Calculated properties

- Br1 Cs1 (Fm-3m, #225), on the lattice of CsCl: DFT-PBEsol me* 0.34 mₑ
- TiSiC2 (P63mc): DFT-PBEsol me* 0.65 mₑ
- Sc2InY2N5 (Immm): DFT-r2SCAN me* 0.35 mₑ
- Cd1 S3 Se3 Zn5 (Cm, #8), -0.5% biaxial strain in the (001) plane: DFT-PBEsol me* 0.12 mₑ
- tetragonal CsReO₄ (I4₁/amd, #141): DFT-PBE me* 2.60 mₑ
- SrCaZr2O6 (P4/mmm): PBE+U me* 0.52 mₑ
- W2Se3Te (P-3m1): PBE+D3(BJ) me* 0.49 mₑ
- Al1 Ga1 In2 O6 (Cm, #8), +2% biaxial strain in the (001) plane, other dimensions held: DFT-r2SCAN me* 0.24 mₑ
- Ge2 O6 Sn1 Ti1 (P4/mmm, #123): MS2 me* 0.29 mₑ
- Ge1 N8 Si5 (Cc, #9): DFT (LDA) me* 0.60 mₑ
- Ge1 O8 Si1 Sn2 (Pmmm, #47), +2% biaxial strain in the (100) plane: DFT-r2SCAN me* 0.24 mₑ
- ScBiAl2O6 (R3): DFT (LDA) me* 0.62 mₑ